Computed values

ScAlSi in Cmcm / r2SCAN meta-GGA / density of states at the Fermi level: 0.30 per eV per atom
Tl2DyInI6 in No. 146 / r2SCAN+rVV10 / cell volume per atom: 44 A^3/atom
Y2Ti2Si2C in I4/mmm / r2SCAN meta-GGA / ε2^inter(0.5 eV): 24 / ε2^inter(0.75 eV): 20 / ε2^inter(1 eV): 18 / ε2^inter(1.25 eV): 22 / ε2^inter(1.5 eV): 21 / ε2^inter(2 eV): 20
GdNiGe3 in No. 65 / r2SCAN meta-GGA / max. atomic-sphere spin moment ms: 7.10 μ_B